Re₂C (P6₃/mmc, #194) was studied in vdW-DF2, where its rigidity modulus μ of the isotropic aggregate equals 222 GPa, its polycrystalline Young's modulus E equals 547 GPa, its isotropic Poisson ratio ν equals 0.228, its elastic modulus C11 equals 610 GPa, its elastic modulus C12 equals 179 GPa and its elastic modulus C13 equals 165 GPa.
Ga₂Au (Fm3̄m, #225) was studied in GGA-PBE, where its unit-cell edge length a equals 6.210 Å. In experiments on Ga2Au (Fm-3m), a = 6.075 Å (fluorite type).